{"formula": "Y2NiPt3Ga4", "sg": "P-4m2", "xc": "DFT-r2SCAN", "mean Bader charge (Y) [e]": 1.84, "mean Bader charge (Ni) [e]": -0.26, "mean Bader charge (Pt) [e]": -1.59, "mean Bader charge (Ga) [e]": 0.33}
{"formula": "RuNiLa", "sg": "No. 74", "xc": "DFT-r2SCAN", "mean Bader charge (La) [e]": 1.21, "mean Bader charge (Ni) [e]": -0.48, "mean Bader charge (Ru) [e]": -0.73}
{"formula": "MnSc3S6", "sg": "R3", "xc": "DFT-r2SCAN", "mean Bader charge (Mn) [e]": 1.37, "mean Bader charge (Sc) [e]": 1.88, "mean Bader charge (S) [e]": -1.17}
{"formula": "Al₈Cr₄Yb", "sg": "No. 139", "xc": "DFT-r2SCAN", "mean Bader charge (Yb) [e]": 1.35, "mean Bader charge (Cr) [e]": -0.48, "mean Bader charge (Al) [e]": 0.07}